First-principles data

r2SCAN+rVV10//rev-vdW-DF2 gives the reaction Ru(C6H6)(chd)(g) → Ru(s) + 2 C6H6(g) + H2(g) (chd: 1,3-cyclohexadiene) (remark: this method missed its lab check, putting depositions too far uphill) an electronic reaction energy of -0.88 eV, a reaction free energy with each gas at 1 bar (200 °C) of -2.41 eV, a reaction free energy with each gas at 1 bar (300 °C) of -2.68 eV and a reaction free energy with each gas at 1 bar (400 °C) of -2.95 eV. rev-vdW-DF2 gives the reaction Mo(N(CH3)2)4(g) + 16/3 O3(g) → Mo(s) + 8 CO2(g) + 12 H2(g) + 2 N2(g) (remark: this method missed its lab check, putting depositions too far uphill) an electronic reaction energy of -35.77 eV, a reaction free energy with each gas at 1 bar (200 °C) of -47.30 eV, a reaction free energy with each gas at 1 bar (300 °C) of -49.25 eV and a reaction free energy with each gas at 1 bar (400 °C) of -51.23 eV.